First-principles data

S substituting for O (site 1 of 4) in MgW2O6 (Pmn21) (1 in 24) was studied in PBEsol, where its average DOS within approximately ±0.4 eV of the Fermi level equals 0.326 states/eV per atom.

A Ga-for-Si substitution (next to 8 Nb and 2 Si) in TaNb4Si3 (C2/c) (1 in 12) was studied in r2SCAN, where its average DOS within approximately ±0.4 eV of the Fermi level equals 0.522 states/eV per atom.